{"formula": "protonolysis reaction RuF5(g) + HBr(g) → RuBrF4(g) + HF(g)", "xc": "transition-state theory with Eckart tunneling on PW6B95-D3(BJ)//ωB97X-D3(BJ)", "remark": "the same calculation in ωB97M-V missed its lab check on rates; in ωB97M-V at 300 °C it's limited by collisions, so only an upper bound; overstated, as the saddle lies below the reactants", "log10 of the high-pressure-limit rate constant (cm³ molecule⁻¹ s⁻¹) at 100 °C": -9.5, "log10 of the high-pressure-limit rate constant (cm³ molecule⁻¹ s⁻¹) at 200 °C": -9.5, "log10 of the high-pressure-limit rate constant (cm³ molecule⁻¹ s⁻¹) at 300 °C": -9.5, "log10 of the high-pressure-limit rate constant (cm³ molecule⁻¹ s⁻¹) at 400 °C": -9.6}
{"formula": "the gas-phase ligand exchange Zr(N(CH3)2)4 + SiH2Cl2 → Zr(N(CH3)2)3Cl + SiH2ClN(CH3)2", "xc": "transition-state theory with Eckart tunneling on PBE0-D3(BJ)//ωB97X-D3(BJ)", "remark": "not checked against measurements; overstated, as the saddle lies below the reactants", "log10 of the high-pressure-limit rate constant (cm³ molecule⁻¹ s⁻¹) at 100 °C": -12.1, "log10 of the high-pressure-limit rate constant (cm³ molecule⁻¹ s⁻¹) at 200 °C": -13.0, "log10 of the high-pressure-limit rate constant (cm³ molecule⁻¹ s⁻¹) at 300 °C": -13.6, "log10 of the high-pressure-limit rate constant (cm³ molecule⁻¹ s⁻¹) at 400 °C": -13.9}
{"formula": "the gas-phase silylation Hf(N(CH3)2)3Cp + SiH4 → Hf(N(CH3)2)2(SiH3)Cp + HN(CH3)2", "xc": "transition-state theory with Eckart tunneling on ωB97M-V//ωB97X-D3(BJ)", "remark": "not checked against measurements", "log10 of the high-pressure-limit rate constant (cm³ molecule⁻¹ s⁻¹) at 100 °C": -30.9, "log10 of the high-pressure-limit rate constant (cm³ molecule⁻¹ s⁻¹) at 200 °C": -27.3, "log10 of the high-pressure-limit rate constant (cm³ molecule⁻¹ s⁻¹) at 300 °C": -24.9, "log10 of the high-pressure-limit rate constant (cm³ molecule⁻¹ s⁻¹) at 400 °C": -23.2}
{"formula": "the gas-phase protolysis Ti(OH)Br3 + H2O → Ti(OH)2Br2 + HBr", "xc": "transition-state theory with Eckart tunneling on r2SCAN-D4//ωB97X-D3(BJ)", "remark": "the same calculation in ωB97M-V missed its lab check on rates", "log10 of the high-pressure-limit rate constant (cm³ molecule⁻¹ s⁻¹) at 100 °C": -17.3, "log10 of the high-pressure-limit rate constant (cm³ molecule⁻¹ s⁻¹) at 200 °C": -16.5, "log10 of the high-pressure-limit rate constant (cm³ molecule⁻¹ s⁻¹) at 300 °C": -16.0, "log10 of the high-pressure-limit rate constant (cm³ molecule⁻¹ s⁻¹) at 400 °C": -15.5}
{"formula": "protonolysis reaction GeCl4(g) + CH3CH(CH3)OH(g) → GeCl3OCH(CH3)2(g) + HCl(g)", "xc": "transition-state theory with Eckart tunneling on r2SCAN-D4//ωB97X-D3(BJ)", "remark": "the same calculation in ωB97M-V missed its lab check on rates", "log10 of the high-pressure-limit rate constant (cm³ molecule⁻¹ s⁻¹) at 100 °C": -22.0, "log10 of the high-pressure-limit rate constant (cm³ molecule⁻¹ s⁻¹) at 200 °C": -20.6, "log10 of the high-pressure-limit rate constant (cm³ molecule⁻¹ s⁻¹) at 300 °C": -19.6, "log10 of the high-pressure-limit rate constant (cm³ molecule⁻¹ s⁻¹) at 400 °C": -18.9}
{"formula": "gas-phase ligand exchange between SiHCl3 and SnCl4 to form SiCl4 and SnHCl3", "xc": "transition-state theory with Eckart tunneling on ωB97M-V//ωB97X-D3(BJ)", "remark": "not checked against measurements", "log10 of the high-pressure-limit rate constant (cm³ molecule⁻¹ s⁻¹) at 100 °C": -36.0, "log10 of the high-pressure-limit rate constant (cm³ molecule⁻¹ s⁻¹) at 200 °C": -31.6, "log10 of the high-pressure-limit rate constant (cm³ molecule⁻¹ s⁻¹) at 300 °C": -28.7, "log10 of the high-pressure-limit rate constant (cm³ molecule⁻¹ s⁻¹) at 400 °C": -26.6}
{"formula": "gas-phase silylation Cu(iPr-amd) + SiHCl3 → Cu(SiCl3) + HiPr-amd", "case": "HiPr-amd: N,N'-diisopropylacetamidine, iPr-amd: N,N'-diisopropylacetamidinate", "xc": "transition-state theory with Eckart tunneling on PW6B95-D3(BJ)//ωB97X-D3(BJ)", "remark": "not checked against measurements; overstated, as the saddle lies below the reactants; the pair may be trapped as a complex", "log10 of the high-pressure-limit rate constant (cm³ molecule⁻¹ s⁻¹) at 100 °C": -10.3, "log10 of the high-pressure-limit rate constant (cm³ molecule⁻¹ s⁻¹) at 200 °C": -11.4, "log10 of the high-pressure-limit rate constant (cm³ molecule⁻¹ s⁻¹) at 300 °C": -12.1, "log10 of the high-pressure-limit rate constant (cm³ molecule⁻¹ s⁻¹) at 400 °C": -12.6}
{"formula": "protonolysis reaction GeH2F2(g) + HF(g) → GeHF3(g) + H2(g)", "xc": "transition-state theory with Eckart tunneling on CCSD(T)//ωB97X-D3(BJ)", "remark": "the same calculation in ωB97M-V missed its lab check on rates; its basis overbinds saddles with such heavy atoms, so the barrier is probably too low", "log10 of the high-pressure-limit rate constant (cm³ molecule⁻¹ s⁻¹) at 100 °C": -33.1, "log10 of the high-pressure-limit rate constant (cm³ molecule⁻¹ s⁻¹) at 200 °C": -28.8, "log10 of the high-pressure-limit rate constant (cm³ molecule⁻¹ s⁻¹) at 300 °C": -26.0, "log10 of the high-pressure-limit rate constant (cm³ molecule⁻¹ s⁻¹) at 400 °C": -23.9}
{"formula": "protonolysis reaction WCl5(g) + PH3(g) → W(PH2)Cl4(g) + HCl(g)", "xc": "transition-state theory with Eckart tunneling on ωB97M-V//ωB97X-D3(BJ)", "remark": "this method missed its lab check on rates; strong spin-orbit coupling is left out", "log10 of the high-pressure-limit rate constant (cm³ molecule⁻¹ s⁻¹) at 100 °C": -23.8, "log10 of the high-pressure-limit rate constant (cm³ molecule⁻¹ s⁻¹) at 200 °C": -21.6, "log10 of the high-pressure-limit rate constant (cm³ molecule⁻¹ s⁻¹) at 300 °C": -20.1, "log10 of the high-pressure-limit rate constant (cm³ molecule⁻¹ s⁻¹) at 400 °C": -19.1}
{"formula": "the gas-phase oxidative addition WCp2 + H2O → WHCp2(OH)", "xc": "transition-state theory with Eckart tunneling on PW6B95-D3(BJ)//ωB97X-D3(BJ)", "remark": "the same calculation in ωB97M-V missed its lab check on rates; needs a change of spin, so may be far slower; another path, which needs no crossing of spins, may set the rate; may be far slower at low pressure; strong spin-orbit coupling is left out", "log10 of the high-pressure rate constant k∞ (cm³ molecule⁻¹ s⁻¹) on the singlet potential energy surface at T = 100 °C": -16.0, "log10 of the high-pressure rate constant k∞ (cm³ molecule⁻¹ s⁻¹) on the singlet potential energy surface at T = 200 °C": -15.5, "log10 of the high-pressure rate constant k∞ (cm³ molecule⁻¹ s⁻¹) on the singlet potential energy surface at T = 300 °C": -15.1, "log10 of the high-pressure rate constant k∞ (cm³ molecule⁻¹ s⁻¹) on the singlet potential energy surface at T = 400 °C": -14.8}
{"formula": "gas-phase ligand exchange between BBr3 and BCl3 to form BBr2Cl and BBrCl2", "xc": "transition-state theory with Eckart tunneling on r2SCAN-D4//ωB97X-D3(BJ)", "remark": "not checked against measurements", "log10 of the high-pressure-limit rate constant (cm³ molecule⁻¹ s⁻¹) at 100 °C": -23.4, "log10 of the high-pressure-limit rate constant (cm³ molecule⁻¹ s⁻¹) at 200 °C": -21.5, "log10 of the high-pressure-limit rate constant (cm³ molecule⁻¹ s⁻¹) at 300 °C": -20.3, "log10 of the high-pressure-limit rate constant (cm³ molecule⁻¹ s⁻¹) at 400 °C": -19.4}
{"formula": "gas-phase ligand exchange between TiH3Cl and SiH4 to form TiH4 and SiH3Cl", "xc": "transition-state theory with Eckart tunneling on r2SCAN-D4//ωB97X-D3(BJ)", "remark": "not checked against measurements", "log10 of the high-pressure-limit rate constant (cm³ molecule⁻¹ s⁻¹) at 100 °C": -28.7, "log10 of the high-pressure-limit rate constant (cm³ molecule⁻¹ s⁻¹) at 200 °C": -24.6, "log10 of the high-pressure-limit rate constant (cm³ molecule⁻¹ s⁻¹) at 300 °C": -22.0, "log10 of the high-pressure-limit rate constant (cm³ molecule⁻¹ s⁻¹) at 400 °C": -20.2}
{"formula": "protonolysis reaction SiCl4(g) + CH3CH2OH(g) → SiCl3OCH2CH3(g) + HCl(g)", "xc": "transition-state theory with Eckart tunneling on CCSD(T)//ωB97X-D3(BJ)", "remark": "the same calculation in ωB97M-V missed its lab check on rates; part of the path wasn't followed, so the barrier may be higher", "log10 of the high-pressure-limit rate constant (cm³ molecule⁻¹ s⁻¹) at 100 °C": -24.2, "log10 of the high-pressure-limit rate constant (cm³ molecule⁻¹ s⁻¹) at 200 °C": -22.2, "log10 of the high-pressure-limit rate constant (cm³ molecule⁻¹ s⁻¹) at 300 °C": -20.8, "log10 of the high-pressure-limit rate constant (cm³ molecule⁻¹ s⁻¹) at 400 °C": -19.9}
{"formula": "gas-phase ligand exchange WH2Cp2 + SiH2I2 → WHCp2I + SiH3I", "xc": "transition-state theory with Eckart tunneling on PBE0-D3(BJ)//ωB97X-D3(BJ)", "remark": "not checked against measurements; part of the path wasn't followed, so the barrier may be higher", "log10 of the high-pressure-limit rate constant (cm³ molecule⁻¹ s⁻¹) at 100 °C": -28.6, "log10 of the high-pressure-limit rate constant (cm³ molecule⁻¹ s⁻¹) at 200 °C": -25.7, "log10 of the high-pressure-limit rate constant (cm³ molecule⁻¹ s⁻¹) at 300 °C": -23.9, "log10 of the high-pressure-limit rate constant (cm³ molecule⁻¹ s⁻¹) at 400 °C": -22.5}
{"formula": "protonolysis reaction W(OH)3Cl2(g) + H2O(g) → W(OH)4Cl(g) + HCl(g)", "xc": "transition-state theory with Eckart tunneling on CCSD(T)//ωB97X-D3(BJ)", "remark": "the same calculation in ωB97M-V missed its lab check on rates; a structure keeps a stray imaginary mode; strong spin-orbit coupling is left out; its basis overbinds saddles with such heavy atoms, so the barrier is probably too low", "log10 of the high-pressure-limit rate constant (cm³ molecule⁻¹ s⁻¹) at 100 °C": -16.2, "log10 of the high-pressure-limit rate constant (cm³ molecule⁻¹ s⁻¹) at 200 °C": -15.6, "log10 of the high-pressure-limit rate constant (cm³ molecule⁻¹ s⁻¹) at 300 °C": -15.2, "log10 of the high-pressure-limit rate constant (cm³ molecule⁻¹ s⁻¹) at 400 °C": -14.9}
{"formula": "gas-phase protolysis Sc(Me-amd)Cp2 + N2H4 → Sc(Me-amd)(NH2NH)Cp + CpH", "case": "Me-amd: N,N'-dimethylacetamidinate", "xc": "transition-state theory with Eckart tunneling on PW6B95-D3(BJ)//ωB97X-D3(BJ)", "remark": "the same calculation in ωB97M-V missed its lab check on rates", "log10 of the high-pressure-limit rate constant (cm³ molecule⁻¹ s⁻¹) at 100 °C": -29.1, "log10 of the high-pressure-limit rate constant (cm³ molecule⁻¹ s⁻¹) at 200 °C": -26.2, "log10 of the high-pressure-limit rate constant (cm³ molecule⁻¹ s⁻¹) at 300 °C": -24.3, "log10 of the high-pressure-limit rate constant (cm³ molecule⁻¹ s⁻¹) at 400 °C": -22.9}